Computed values

When YZn2Al2 (I4/mmm) is calculated with PET-OMat-S (machine-learned potential), the mean atomic volume is 18.6 Å3/atom.

When Ba4P2FBr (P2/m) is calculated with DFT (PBEsol), the mean atomic volume is 32.7 Å3/atom.